When Cs3CaH5 (P4/mmm) (ion: H, by: vacancy, directions: 1) is calculated with r²SCAN (on a learned potential's structures, which DFT didn't relax again where its forces were small, with any size correction from that potential's own relaxations), the migration barrier for H by vacancies is 0.28 eV.